| crystal | space group | system | functional | result |
|---|---|---|---|---|
| Hf$_3$Zn$_3$N | Fd-3m, No. 227 | zirconium substituting for hafnium, 1 out of 12 | r2SCAN+SOC | DOS near E$_F$ (about ±0.4 eV) 0.557 states/eV per atom |
| Pt$_2$Co$_2$SiGe | P4mm, No. 99 | - | DFT (r2SCAN) | DOS near E$_F$ (about ±0.4 eV) 0.555 states/eV per atom; spin polarization near the Fermi level -66.84 %; largest single-site spin moment (m$_{max}$) 1.010 μ_B |
| Ni$_4$Co$_4$Si$_3$Ge | Pm, No. 6 | - | hybrid DFT (HSE06) | DOS near E$_F$ (about ±0.4 eV) 0.445 states/eV per atom |
| YRhAl$_4$Ge$_2$ | R-3m, No. 166 | - | HSE12s | DOS near E$_F$ (about ±0.4 eV) 0.209 states/eV per atom |
| Hf2Cu2Ga | P4/mbm | neutral Cu interstitial, 30-atom cell | optB86b-vdW | DOS near E$_F$ (about ±0.4 eV) 0.630 states/eV per atom |
| Sn$_5$HgSe$_6$ | C2/m, No. 12 | neutral tin-site vacancy (site 1 of 3), periodic cell with 36 atoms | DFT (r2SCAN) | DOS near E$_F$ (about ±0.4 eV) 0.318 states/eV per atom |
| USiSe | I4/mmm | Bi substituting for Se, 25% Bi | DFT (r2SCAN) | DOS near E$_F$ (about ±0.4 eV) 0.842 states/eV per atom; spin polarization near the Fermi level 60.66 %; total magnetic moment per cell 7.145 μ_B; largest single-site spin moment (m$_{max}$) 1.967 μ_B |
| Pd$_3$Ag | Cmmm, No. 65 | - | DFT (PBEsol) | DOS near E$_F$ (about ±0.4 eV) 1.110 states/eV per atom |